O4SiTi (C2) (ε_biax = +1.5% in the (001) plane, all other strains zero) was studied in GGA-PBEsol (remark: doubtful), where its strain energy equals 6.709 meV atom⁻¹.

ordered Sn0.375Si0.625 (R3m) ((0001) in-plane biaxial strain of +2%) was studied in PET-OMat-S (machine-learned potential), where its strain energy equals 8.330 meV atom⁻¹ and its mean in-plane stress σ∥ (positive = tensile) equals 2.499 GPa.

ordered Sn0.125Si0.375Ge0.5 (P-43m) ((001) in-plane biaxial strain of -1%) was studied in MACE-MPA-0 (machine-learned potential), where its strain energy equals 1.404 meV atom⁻¹ and its mean in-plane stress σ∥ (positive = tensile) equals -0.978 GPa.

ordered Ge0.875Si0.125 (Pmm2) ((100) in-plane biaxial strain of -1.5%) was studied in GGA-PBE, where its strain energy equals 4.875 meV atom⁻¹ and its mean in-plane stress σ∥ (positive = tensile) equals -2.259 GPa.

Within GGA-PBEsol, lithium bismuth niobium oxide (Li2BiNbO6) (Amm2) (+3% [010] uniaxial strain) is found to have a strain energy of 3.101 meV atom⁻¹ and a stress along the uniaxial loading direction (positive for tension) of 2.055 GPa.

Within GFN1-xTB (tight binding), rock-salt SiC (Fm-3m) (+1.2% uniaxial strain along [111]) is found to have a strain energy of 2.217 meV atom⁻¹ and a stress along the uniaxial loading direction (positive for tension) of 6.367 GPa.

HfTi3Si4 (Pmmm) (-0.75% uniaxial strain along [001]) was studied in MACE-MPA-0 (machine-learned potential), where its strain energy equals 0.316 meV atom⁻¹ and its stress along the uniaxial loading direction (positive for tension) equals -0.880 GPa.

cubic BiLi3 (Fm-3m) (ε_biax = +2.4% in the (001) plane, all other strains zero) was studied in CHGNet 0.3.0 (machine-learned potential), where its strain energy equals 3.174 meV atom⁻¹ and its mean in-plane stress σ∥ (positive = tensile) equals 0.938 GPa.

Within MACE-MPA-0 (machine-learned potential), TaNbSi4 (P2) (+2.25% shear strain between [001] and [100]) is found to have a strain energy of 3.203 meV atom⁻¹ and a tangential stress of 3.116 GPa.

Within AM05+U, tetragonal O3SrTi ((001) in-plane biaxial strain of -2%) is found to have a strain energy of 10.36 meV atom⁻¹ and a mean in-plane stress σ∥ (positive = tensile) of -6.767 GPa.

CMo3NTa (Cm) ((001) in-plane biaxial strain of +0.75%) was studied in PET-OMat-S (machine-learned potential), where its strain energy equals 1.654 meV atom⁻¹ and its mean in-plane stress σ∥ (positive = tensile) equals 2.651 GPa.

A sheet of AlVSe4 (+1.5% biaxial strain in its plane) was studied in GGA-PBE, where its strain energy equals 3.481 meV atom⁻¹ and its avg. in-plane σ2D (tension > 0) equals 1.104 N/m.

A sheet of HfSeTe (+3% biaxial strain in its plane) was studied in MACE-MPA-0 (machine-learned potential), where its strain energy equals 15.00 meV atom⁻¹ and its avg. in-plane σ2D (tension > 0) equals 1.743 N/m.

Within SevenNet-0 (machine-learned potential), lonsdaleite (C) (P6_3/mmc) ((0001) in-plane biaxial strain of +1.6%) is found to have a strain energy of 9.094 meV atom⁻¹ and a mean in-plane stress σ∥ (positive = tensile) of 15.54 GPa.

Within PET-OMat-S (machine-learned potential), A15 Cr3Si (sheared by +6.75% between the [110] and [001] axes) is found to have a strain energy of 23.64 meV atom⁻¹ and a tangential stress of 9.684 GPa.

AsMg3P (Pmm2) ((010) in-plane biaxial strain of -3%) was studied in SevenNet-l3i5 (machine-learned potential), where its strain energy equals 15.15 meV atom⁻¹ and its mean in-plane stress σ∥ (positive = tensile) equals -3.546 GPa.

Within MACE-MPA-0 (machine-learned potential), intermetallic Ag2CdSn (P3m1) ((10-10) in-plane biaxial strain of -1.5%) is found to have a strain energy of 1.252 meV atom⁻¹ and a mean in-plane stress σ∥ (positive = tensile) of -0.756 GPa.

ClRe3S4 (P-1) ((001) in-plane biaxial strain of +3%) was studied in PET-OMAD-S+D3(BJ) (machine-learned potential), where its strain energy equals 12.82 meV atom⁻¹ and its mean in-plane stress σ∥ (positive = tensile) equals 3.280 GPa.

GeNiPtSi (Pmc2_1) (sheared by +0.75% between the [001] and [100] axes) was studied in MACE-MPA-0 (machine-learned potential), where its strain energy equals 0.197 meV atom⁻¹ and its tangential stress equals 0.584 GPa.

Within PET-OMAD-S (machine-learned potential), intermetallic NbW3 (P4/mmm) (sheared by +4.5% between the [100] and [001] axes) is found to have a strain energy of 9.885 meV atom⁻¹ and a tangential stress of 4.404 GPa.

Within rev-vdW-DF2, ordered GeS0.25Te0.75 (Pm) (ε = +2% along [001], all other strain components zero) is found to have a strain energy of 2.691 meV atom⁻¹ and a stress along the uniaxial loading direction (positive for tension) of 1.617 GPa.

Within GGA-PBEsol, GaAlN2 (P3m1) (-2% biaxial strain in the (0001) plane) is found to have a strain energy of 13.06 meV atom⁻¹ and a mean in-plane stress σ∥ (positive = tensile) of -9.560 GPa.

magnesium zinc oxide (MgZn2O3) (Cmc2_1) ((010) in-plane biaxial strain of +2%) was studied in GGA-PBE, where its strain energy equals 5.354 meV atom⁻¹ and its mean in-plane stress σ∥ (positive = tensile) equals 3.578 GPa.

A sheet of Sn4S5Se3 (+1.2% biaxial strain in its plane) was studied in GGA-PBEsol, where its strain energy equals 2.652 meV atom⁻¹ and its avg. in-plane σ2D (tension > 0) equals 0.997 N/m.

AlO3Sc perovskite (ε_biax = +2.4% in the (001) plane, all other strains zero) was studied in rigid-ion Morse (force field), where its strain energy equals 17.37 meV atom⁻¹ and its mean in-plane stress σ∥ (positive = tensile) equals 11.44 GPa.

Pb2ZrTiO6 (Pmm2) (+2% biaxial strain in the (010) plane, other dimensions held) was studied in PET-OMAD-S+D3(BJ) (machine-learned potential), where its strain energy equals 8.584 meV atom⁻¹ and its mean in-plane stress σ∥ (positive = tensile) equals 4.859 GPa.

Within GFN1-xTB (tight binding), ordered GaP0.5As0.5 (Pmn2_1) ((001) in-plane biaxial strain of +2%) is found to have a strain energy of 4.947 meV atom⁻¹ and a mean in-plane stress σ∥ (positive = tensile) of 1.700 GPa.

Within PET-OMat-S (machine-learned potential), TiMoN (I-4m2) (-0.8% biaxial strain in the (001) plane) is found to have a strain energy of 1.632 meV atom⁻¹ and a mean in-plane stress σ∥ (positive = tensile) of -2.761 GPa.

Within PET-OMat-S (machine-learned potential), Au4GeP4Pb (Amm2) ((010) in-plane biaxial strain of +1.5%) is found to have a strain energy of 6.348 meV atom⁻¹ and a mean in-plane stress σ∥ (positive = tensile) of 3.193 GPa.

ordered Sn0.5Ge0.5O2 (Cmmm) ((001) in-plane biaxial strain of +1%) was studied in rigid-ion Morse (force field), where its strain energy equals 3.087 meV atom⁻¹ and its mean in-plane stress σ∥ (positive = tensile) equals 4.580 GPa.

Within rigid-ion Morse (force field), AlO7ScSi2 (C2) ((100) in-plane biaxial strain of -1.5%) is found to have a strain energy of 4.090 meV atom⁻¹ and a mean in-plane stress σ∥ (positive = tensile) of -3.974 GPa.

O3-NaO2Rh (R-3m) ((0001) in-plane biaxial strain of +1.5%) was studied in PET-OMat-S (machine-learned potential), where its strain energy equals 4.295 meV atom⁻¹ and its mean in-plane stress σ∥ (positive = tensile) equals 4.106 GPa.